First-principles data

Q: What does GGA-PBEsol give for Cd2HfZrO6 (Fm-3m) (remark: doubtful)?
A: The density of states within about 0.2 eV of the Fermi level is 0.067 states/eV per atom.

Q: What does rev-vdW-DF2 give for ZrSnSe4 (Cmmm, #65) (pressurized to 3 GPa)?
A: The density of states within about 0.2 eV of the Fermi level is 0.238 states/eV per atom.

Q: What does GGA-PBE give for Ti2HfCN2 (P3m1, #156) (under biaxial strain of +2% in the (0001) plane)?
A: The density of states within about 0.2 eV of the Fermi level is 0.368 states/eV per atom, the energy relative to the unstrained cell is 12.77 meV/atom and the mean in-plane stress, positive in tension is 9.734 GPa.

Task: estimate the DFT-LDA result for Fe3ZnC (Pm-3m) (+0.8% biaxial strain in the (001) plane).
Answer: density of states within about 0.2 eV of the Fermi level 0.685 states/eV per atom, spin polarisation near the Fermi level -74.62 %, largest spin moment on one atom 1.494 μB, energy relative to the unstrained cell 2.287 meV/atom and mean in-plane stress, positive in tension 4.274 GPa

Q: What does GGA-PBEsol give for B2 NbRu (Pm-3m, #221)?
A: The density of states within about 0.2 eV of the Fermi level is 1.553 states/eV per atom and the mean Fermi velocity is 3.151 10⁵ m/s.

Q: What does GGA-PBEsol give for HoPtBi (P42/mmc)?
A: The density of states within about 0.2 eV of the Fermi level is 1.460 states/eV per atom, the spin polarisation near the Fermi level is -73.32 % and the largest spin moment on one atom is 3.496 μB.

Task: estimate the GGA-PBE result for copper indium oxide (Cmc21, #36) (pressurized to 2.5 GPa).
Answer: density of states within about 0.2 eV of the Fermi level 0.184 states/eV per atom

Q: What does GGA-PBE give for MnFePtNi (Pmmm, #47)?
A: The density of states within about 0.2 eV of the Fermi level is 1.087 states/eV per atom, the spin polarisation near the Fermi level is -42.15 % and the largest spin moment on one atom is 3.340 μB.

Q: What does GGA-PBEsol give for Sc6NiTe2 (P-62m, #189)?
A: The density of states within about 0.2 eV of the Fermi level is 1.276 states/eV per atom.

Q: What does DFT-LDA give for TiNbAlC (P-6m2)?
A: The density of states within about 0.2 eV of the Fermi level is 0.335 states/eV per atom.

Q: What does RPBE give for Eu2CdZn (P4/mmm, #123) (pressurized to 3 GPa) (remark: doubtful)?
A: The density of states within about 0.2 eV of the Fermi level is 0.575 states/eV per atom and the spin polarisation near the Fermi level is -1.00 %.

Q: What does RPBE give for AuCdPb8 (C222, #21) (keeping the AuCdIn8 lattice) (remark: doubtful)?
A: The density of states within about 0.2 eV of the Fermi level is 0.385 states/eV per atom.

Q: What does GGA-PBEsol give for HfZrN2 (Pmmn, #59) (under biaxial strain of +1% in the (001) plane) (remark: doubtful)?
A: The density of states within about 0.2 eV of the Fermi level is 0.271 states/eV per atom.

Q: What does PBE+D3(BJ) give for GeSi3C3Sn (Pmm2) (-3% uniaxial strain along [100])?
A: The density of states within about 0.2 eV of the Fermi level is 0.160 states/eV per atom.

Q: What does GGA-PBE give for CoPtCu (P3m1, #156) (under biaxial strain of -1.6% in the (0001) plane)?
A: The density of states within about 0.2 eV of the Fermi level is 0.885 states/eV per atom, the mean Fermi velocity is 3.852 10⁵ m/s, the spin polarisation near the Fermi level is -63.04 % and the largest spin moment on one atom is 1.717 μB.

Task: estimate the LAK result for HfNbCN (P3m1).
Answer: density of states within about 0.2 eV of the Fermi level 0.142 states/eV per atom

Q: What does r²SCAN+D3(BJ) give for Ba2Ag2PBi (P-6m2, #187) (remark: doubtful)?
A: The density of states within about 0.2 eV of the Fermi level is 0.046 states/eV per atom.

Q: What does DFT-LDA give for HfSiC2 (Pmm2, #25)?
A: The density of states within about 0.2 eV of the Fermi level is 0.354 states/eV per atom and the mean Fermi velocity is 6.143 10⁵ m/s.

Q: What does MS2 give for LiMgH2 (P4/mmm) (at 10 GPa)?
A: The density of states within about 0.2 eV of the Fermi level is 0.192 states/eV per atom and the mean Fermi velocity is 6.636 10⁵ m/s.

Task: estimate the revPBE result for B2 MgLi (Pm-3m, #221).
Answer: density of states within about 0.2 eV of the Fermi level 0.424 states/eV per atom and mean Fermi velocity 9.183 10⁵ m/s

Task: estimate the PBE+D3(BJ) result for SnVS3Se (P3m1, #156).
Answer: density of states within about 0.2 eV of the Fermi level 0.544 states/eV per atom, spin polarisation near the Fermi level -31.86 % and largest spin moment on one atom 0.285 μB

Q: What does r²SCAN give for B2 CoFe (Pm-3m) (at 15 GPa)?
A: The density of states within about 0.2 eV of the Fermi level is 0.399 states/eV per atom, the mean Fermi velocity is 6.049 10⁵ m/s and the largest spin moment on one atom is 2.951 μB.
In the lab, CoFe (Pm-3m) at ambient pressure shows an ordered moment of 2.9 μB (for Fe, ordered alloy, neutron diffraction and magnetometer).

Q: What does DFT-LDA give for CoCu (Pm-3m)?
A: The density of states within about 0.2 eV of the Fermi level is 0.853 states/eV per atom, the mean Fermi velocity is 3.173 10⁵ m/s, the spin polarisation near the Fermi level is -74.48 % and the largest spin moment on one atom is 1.364 μB.

Task: estimate the r²SCAN result for gallium-I.
Answer: density of states within about 0.2 eV of the Fermi level 0.183 states/eV per atom